Calculated properties

NaTiNBr (space group R3m, rhombohedral), ε_biax = +3% in the (0001) plane, all other strains zero
functional: MACE-MPA-0 (machine-learned potential)
E_strained − E_unstrained: 16.64 meV/atom
average of the two in-plane principal stresses (tension taken as positive): 5.037 GPa

ErAuAl (space group F-43m, cubic)
functional: DFT (PBE)
DOS within ~0.2 eV of E_F: 2.365 states/eV per atom
avg. Fermi velocity v_F: 1.417 10⁵ m/s
spin polarization P close to the Fermi level: -43.10 %
largest on-site spin moment: 2.552 μ_B